{"formula": "a single W adatom at a close-packed step of Ta(110)", "xc": "PBEsol", "energy at the step's foot relative to the terrace [eV]": -1.303}
{"formula": "single Pd atom adsorbed at an A-type, square-microfaceted step of Ru(0001)", "xc": "r2SCAN+rVV10", "remark": "the slab's magnetism may be an artefact", "energy at the step's foot relative to the terrace [eV]": -0.981}
{"formula": "single zirconium adatom at a close-packed step of W(110)", "xc": "RPBE", "energy at the step's foot relative to the terrace [eV]": -0.761}
{"formula": "a single Rh adatom at a close-packed step of Pt(100)", "xc": "r2SCAN+rVV10", "remark": "functionals disagree on its spin", "energy at the step's foot relative to the terrace [eV]": -0.215}
{"formula": "Au/Zn(0001) (single adatom, B step, triangular microfacet)", "xc": "RPBE", "remark": "the adatom is metastable, as it's lower once it enters or rearranges the surface", "energy at the step's foot relative to the terrace [eV]": -0.675}
{"formula": "a single Au adatom at a B step (with a triangular microfacet) of Mg(0001)", "xc": "RPBE", "remark": "the adatom is metastable, as it's lower once it enters or rearranges the surface", "energy at the step's foot relative to the terrace [eV]": -0.610}
{"formula": "In/Cu(111) (single adatom, B step, triangular microfacet)", "xc": "RPBE", "energy at the step's foot relative to the terrace [eV]": -0.383}
{"formula": "a single Ni adatom at a close-packed step of Ni(100)", "xc": "RPBE", "energy at the step's foot relative to the terrace [eV]": -0.352}
{"formula": "a single Al adatom at a close-packed step of V(110)", "xc": "RPBE", "energy at the step's foot relative to the terrace [eV]": -0.784}
{"formula": "single nickel adatom at a close-packed step of Rh(100)", "xc": "PBEsol", "energy at the step's foot relative to the terrace [eV]": -0.427}
{"formula": "Ag/Hf(0001) (single adatom, B step, triangular microfacet)", "xc": "PBEsol", "energy at the step's foot relative to the terrace [eV]": -0.302}
{"formula": "single In adatom at a close-packed step of fcc Co(100)", "xc": "RPBE", "energy at the step's foot relative to the terrace [eV]": -0.338}
{"formula": "single Al adatom at a B-type step on Al(111) with Mg in every other edge site", "xc": "r2SCAN+rVV10", "remark": "the added element's arrangement is assumed", "energy at the step's foot relative to the terrace [eV]": -0.596}
{"formula": "Bi/Au(111) (single adatom, B step, triangular microfacet)", "xc": "RPBE", "energy at the step's foot relative to the terrace [eV]": -0.369}
{"formula": "single Sn atom adsorbed at an A-type, square-microfaceted step of Ag(111)", "xc": "r2SCAN+rVV10", "energy at the step's foot relative to the terrace [eV]": -0.861}
{"formula": "single iron adatom at a close-packed step of Nb(110)", "xc": "RPBE", "remark": "the adatom is metastable, as it's lower once it enters or rearranges the surface; the slab's magnetism may be an artefact", "energy at the step's foot relative to the terrace [eV]": -0.648}
{"formula": "single cobalt adatom at a close-packed step of Ir(100)", "xc": "RPBE", "energy at the step's foot relative to the terrace [eV]": -0.199}